MACE-MPA-0 (machine-learned potential) run on Ti3Zn2In in Cmmm finished: Hill-averaged shear modulus GH = 53.27 GPa, Hill-averaged Young's modulus = 137.6 GPa, Poisson's ratio from the Hill-averaged bulk and shear moduli = 0.292, longitudinal acoustic velocity (polycrystalline average) = 5.301 km/s, shear sound speed (polycrystalline) = 2.874 km/s, θD^el = 373.5 K
HSE06 hybrid DFT run on GaAlNP in P3m1 finished: enthalpy of formation = -0.46 eV atom⁻¹
DFT (PBEsol) run on CsGaC₂S₆ in R3̄ finished: bulk modulus B = 26 GPa
HSEsol run on ordered Hf₀.₂₅Zr₀.₇₅Al in Cm finished: mean atomic volume = 19.0 Å3/atom
SevenNet-0 (machine-learned potential) run on CaZn₂SnSi in I4̄m2 finished: mean atomic volume = 20.9 Å3/atom
DFT (PBEsol) run on MgScAlO₄ in R3m finished: enthalpy of formation = -3.17 eV atom⁻¹
rVV10 run on ordered Hf₀.₅Ti₀.₅SeTe in P3m1 finished: enthalpy of formation = -0.93 eV atom⁻¹
r2SCAN+D3(BJ) run on FeV2S6 in C2/m finished: enthalpy of formation = -0.85 eV atom⁻¹
PET-OMat-S (machine-learned potential) run on La₂PtPdP₂ in P6̄m2 finished: C44 = 37.70 GPa, Poisson's ratio from the Hill-averaged bulk and shear moduli = 0.326, longitudinal acoustic velocity (polycrystalline average) = 4.412 km/s, shear sound speed (polycrystalline) = 2.242 km/s, θD^el = 270.1 K
TM run on ordered Sc₀.₂₅Ga₀.₂₅Al₀.₅N in Cmmm, +1.5% axial strain in the [100] direction finished: mean atomic volume = 9.5 Å3/atom
DFT (PBEsol) run on Sc₂HfTe₄ in Cmmm, (001) biaxial strain, ε = +1% finished: density of states within about 0.2 eV of the Fermi energy = 0.579 states/eV per atom, strain energy per atom = 1.890 meV atom⁻¹, average in-plane stress (tensile positive) = 1.099 GPa
DFT (PBEsol) run on LaBiO₂Br₂ in P4mm finished: θD^el = 230.5 K
HSE06 hybrid DFT run on WAuSe4 in P2/m, on the lattice of CrAuSe4 finished: density of states within about 0.4 eV of the Fermi energy = 0.333 states/eV per atom
PET-OMat-S (machine-learned potential) run on V5Cr in P4/mmm finished: lowest Γ-point phonon frequency excluding acoustic modes (imaginary reported as negative) = 46.54 1/cm
DFT-LDA run on chalcopyrite CuTlTe₂ finished: bulk modulus B = 49 GPa
r2SCAN meta-GGA run on ordered Ba₀.₅Sr₁.₅MgP₂ in Cm finished: static dielectric constant ε0 = 14.5